DFT results

Crystal & Space group & System & Functional & Remark & Result & measured \\
\hline
rhombohedral Hf2NiGa3 & R-3m & - & DFT-r2SCAN & - & mean density of states in a window of roughly ±0.2 eV centred on E_F 0.670 states/eV per atom & - \\
monoclinic cadmium metaniobate & C2/m & - & DFT-PBEsol & - & polycrystalline shear wave velocity 2.889 km/s; θ_D from elastic constants 407.2 K & - \\
RbAgSiF6 & P312 & - & DFT-PBEsol & doubtful & hole effective mass m_h* harmonically averaged over directions 8.266 mₑ & - \\
hexagonal LuCuO2 & P63/mmc & -0.5% biaxial strain parallel to (10-10) & SevenNet-l3i5 (machine-learned potential) & - & elastic strain energy 0.595 meV/atom; average of the two in-plane principal stresses (tension taken as positive) -1.322 GPa & - \\
Co3Ge2 & R-3m & - & DFT-r2SCAN & - & V/N 13 Å^3/atom & - \\
HfSe3 & P21/m & +1.5% shear strain between [100] and [010] & DFT (LDA) & - & computed E_gap 0.2 eV & unstrained HfSe3 (ZrSe3 type, P21/m): optical gap 1.02 eV (diffuse reflectance spectroscopy) \\
rhombohedral Sc2YAlO6 & R-3 & - & DFT-PBEsol & - & incompressibility 157 GPa & - \\
tetragonal Ta2WMo & P4/mmm & - & r2SCAN+SOC & - & V/N 17 Å^3/atom & - \\